First-principles data

r2SCAN run on In0.883Ga0.117N (#186), statistically disordered mixed crystal finished: mixing energy per atom (ΔE_mix) = 16.7 meV/atom, Ω (regular solution model) = 0.325 eV per shared site, crystallographic density Dx = 6.82 g/cm³, relative volume deviation from Vegard's law = -0.1 %
r²SCAN+rVV10 run on Ta0.75W0.25Se2 (P63/mmc), random alloy finished: mixing energy per atom (ΔE_mix) = 8.4 meV/atom, Ω (regular solution model) = 0.134 eV per shared site, crystallographic density Dx = 8.58 g/cm³, relative volume deviation from Vegard's law = -0.5 %
r²SCAN+rVV10 run on Zn0.743Pb0.257Te (#216), statistically disordered mixed crystal (remark: The cell didn't keep the structure that is given, since its atoms moved up to 1.6 Å from their sites and it was strained by 7%, so its values are those of a distorted form) finished: mixing energy per atom (ΔE_mix) = 20.9 meV/atom, Ω (regular solution model) = 0.219 eV per shared site, crystallographic density Dx = 6.24 g/cm³, relative volume deviation from Vegard's law = -5.0 %
r2SCAN run on Sc0.233Y0.767S (#225), statistically disordered mixed crystal finished: mixing energy per atom (ΔE_mix) = 16.0 meV/atom, Ω (regular solution model) = 0.178 eV per shared site, crystallographic density Dx = 4.52 g/cm³, relative volume deviation from Vegard's law = 0.4 %
r²SCAN+rVV10 run on CdS0.636Se0.364 (#186), statistically disordered mixed crystal finished: mixing energy per atom (ΔE_mix) = 3.5 meV/atom, Ω (regular solution model) = 0.030 eV per shared site, crystallographic density Dx = 5.12 g/cm³, relative volume deviation from Vegard's law = -0.1 %
r2SCAN run on Ga1.25Sc0.75O3 (#12), statistically disordered mixed crystal finished: mixing energy per atom (ΔE_mix) = 50.1 meV/atom, Ω (regular solution model) = 0.534 eV per shared site, crystallographic density Dx = 5.07 g/cm³, relative volume deviation from Vegard's law = -0.3 %
r²SCAN+rVV10 run on AgIn0.1Al0.9Te2 (#122), statistically disordered mixed crystal finished: mixing energy per atom (ΔE_mix) = 0.9 meV/atom, Ω (regular solution model) = 0.039 eV per shared site, crystallographic density Dx = 5.42 g/cm³, relative volume deviation from Vegard's law = 0.0 %
r²SCAN+rVV10 run on CdTe0.486Se0.514 (#216), statistically disordered mixed crystal finished: mixing energy per atom (ΔE_mix) = 9.9 meV/atom, Ω (regular solution model) = 0.080 eV per shared site, crystallographic density Dx = 5.71 g/cm³, relative volume deviation from Vegard's law = -0.2 %
r2SCAN run on Mn1.25Zr3.75Si3 (#193), statistically disordered mixed crystal finished: mixing energy per atom (ΔE_mix) = 85.5 meV/atom, Ω (regular solution model) = 0.730 eV per shared site, total spin moment per atom = 0.53 μ_B/atom, crystallographic density Dx = 5.66 g/cm³, relative volume deviation from Vegard's law = 4.0 %
r²SCAN+rVV10 run on CuAlTe1.792Se0.208 (#122), statistically disordered mixed crystal finished: mixing energy per atom (ΔE_mix) = 7.4 meV/atom, Ω (regular solution model) = 0.159 eV per shared site, crystallographic density Dx = 5.28 g/cm³, relative volume deviation from Vegard's law = 0.0 %
r²SCAN+rVV10 run on Cd0.25Zn0.75GeAs2 (#122), statistically disordered mixed crystal finished: mixing energy per atom (ΔE_mix) = 6.4 meV/atom, Ω (regular solution model) = 0.136 eV per shared site, crystallographic density Dx = 5.43 g/cm³, relative volume deviation from Vegard's law = 0.0 %
r²SCAN+U run on V0.25Ti0.75O2 (C2/m), random alloy finished: mixing energy per atom (ΔE_mix) = 5.4 meV/atom, Ω (regular solution model) = 0.087 eV per shared site, total spin moment per atom = 0.08 μ_B/atom, crystallographic density Dx = 3.77 g/cm³, relative volume deviation from Vegard's law = 0.2 %
r2SCAN run on C0.931Si0.069 (Fd-3m), random alloy finished: mixing energy per atom (ΔE_mix) = 242.2 meV/atom, Ω (regular solution model) = 3.758 eV per shared site, crystallographic density Dx = 3.47 g/cm³, relative volume deviation from Vegard's law = -0.1 %
r2SCAN run on Mg0.938Cr0.062S (Fm-3m), random alloy finished: mixing energy per atom (ΔE_mix) = 12.8 meV/atom, Ω (regular solution model) = 0.438 eV per shared site, crystallographic density Dx = 2.75 g/cm³, relative volume deviation from Vegard's law = 0.3 %
r²SCAN+rVV10 run on Sb0.25Bi0.75 (#166), statistically disordered mixed crystal finished: mixing energy per atom (ΔE_mix) = 2.8 meV/atom, Ω (regular solution model) = 0.015 eV per shared site, crystallographic density Dx = 9.02 g/cm³, relative volume deviation from Vegard's law = 0.6 %
r²SCAN+U run on Ni0.083Ca0.917Nb2O6 (Pbcn), random alloy finished: mixing energy per atom (ΔE_mix) = 5.5 meV/atom, Ω (regular solution model) = 0.651 eV per shared site, total spin moment per atom = 0.02 μ_B/atom, crystallographic density Dx = 4.77 g/cm³, relative volume deviation from Vegard's law = 0.4 %